DFT results

SevenNet-l3i5 (machine-learned potential) predicts that Al3Te2Se (C2/m) (remark: doubtful: the cell and its end members may not have kept one structure) has an E_mix (ref. AlTe and AlSe, both Fm-3m) of 6.337 meV/atom.